Calculated properties

rev-vdW-DF2 gives CdSnPCl (space group P3m1) a N(E) within ~0.2 eV of E$_{F}$ of 0.191 states/eV per atom.
rev-vdW-DF2 predicts that ReTiS$_{2}$Se$_{2}$ (space group P3m1) has a magnetic moment of 0.14 Bohr magnetons per atom.
MACE-MPA-0+D3(BJ) (machine-learned potential) gives AlCu$_{2}$InO$_{4}$ (space group P-3m1) ((0001) plane strained biaxially by -0.8%) an average volume per atom of 11.8 Å^3/atom.
PBEsol predicts that Ga3B2N5 (space group I-4m2) (+3% shear strain between [001] and [110]) has a hole eff. mass (directional harmonic avg.) of 0.516 m_e, a strain energy per atom of 4.670 meV/atom and a shearing stress (τ) of 5.587 GPa.
PBEsol predicts that C2 Ga1 V1 (space group P3m1) (biaxial ε_∥ = +1.2%, (0001) plane) has a unit-cell parameter a of 3.434 Å, a ρ$_{calc}$ of 5.058 g/cm³, a mean distance to the closest neighbouring atom of 1.960 Å, a longest center-to-vertex distance in the Ga coordination polyhedron of 2.123 Å and a strain perpendicular to the (0001) plane of -1.642 %.
PET-OMat-S (machine-learned potential) gives PtNi5Si3 (space group Amm2) (-1.2% biaxial strain in the (001) plane) (remark: doubtful: it relaxed to a cell whose proportions differ from the given one's by over 8%) a strain energy per atom of 2.523 meV/atom and an average in-plane stress (σ$_{xx}$ + σ$_{yy}$)/2 (tensile > 0) of -2.772 GPa.
HSE06@PBE predicts that double perovskite barium zinc tungstate has a theoretical E$_{g}$ (direct) of 4.937 eV.
PBE+U predicts that Cs$_{3}$V$_{2}$O$_{2}$F$_{7}$ (space group C2/c) has a unit-cell parameter a of 6.451 Å, a cell length b of 11.16 Å, a lattice constant c of 15.46 Å and a lattice angle β of the conventional cell of 90.50 °.